{"compound": "ABC-type thermal ALD of Ni on Ni(111) (A = Ni(acac)2, B = CH3CH2I, C = H2)", "system": "doses: 10 Pa for 2 s then 100 Pa for 10 s then 100 Pa for 10 s, with 5 s purges, acac: acetylacetonate", "method": "a mean-field microkinetic model on RPBE//rev-vdW-DF2 (worse than guessing on published processes)", "remark": "this model missed its lab check; the model has no sink for the precursor's carbon, so any that stays limits growth; no growth of Ni; that may be false, as this functional puts deposition too far uphill", "net Ni deposition per ALD cycle at 100 °C [atoms/nm²]": 0.00, "net Ni deposition per ALD cycle at 200 °C [atoms/nm²]": 0.00, "net Ni deposition per ALD cycle at 300 °C [atoms/nm²]": 0.00, "net Ni deposition per ALD cycle at 400 °C [atoms/nm²]": 0.00}